First-principles data

Zr4MoC5 (space group R-3m) was studied in r²SCAN, where its shear modulus equals 178 GPa and its Young's modulus equals 433 GPa.
Within r²SCAN, CoNi5Cu5ZnH6 (space group Pmmm) is found to have a shear modulus of 65 GPa and a Young's modulus of 175 GPa.
Within r²SCAN, Li2Mg2O3 (space group #166) is found to have a shear modulus of 104 GPa and a Young's modulus of 246 GPa.
orthorhombic MnCoSi was studied in r²SCAN, where its shear modulus equals 93 GPa and its Young's modulus equals 236 GPa.
Within r²SCAN, InTa3S6 (space group #189) is found to have a shear modulus of 25 GPa and a Young's modulus of 62 GPa.
Within r²SCAN, Ca3ScAlSiS8 (space group #7) is found to have a shear modulus of 23 GPa and a Young's modulus of 60 GPa.
GaRh2O6 (space group #136) was studied in r²SCAN, where its shear modulus equals 103 GPa and its Young's modulus equals 270 GPa.
Within r²SCAN+U, Cu2Ni4(TeO6)(TeO3)2 (space group P-1) is found to have a shear modulus of 45 GPa and a Young's modulus of 116 GPa.